{"compound": "SnBi2Pb2Te2Se2S2", "space_group": "No. 166", "method": "HSE06+D3", "formation energy from the elements [eV per atom]": -0.4}
{"compound": "GdY3O6", "space_group": "Ia-3", "method": "r²SCAN", "formation energy from the elements [eV per atom]": -3.8}
{"compound": "VCu3O4", "space_group": "No. 121", "method": "r2SCAN+U", "formation energy from the elements [eV per atom]": -1.3}
{"compound": "V2RuSi", "space_group": "Pma2", "method": "r²SCAN", "formation energy from the elements [eV per atom]": -0.6}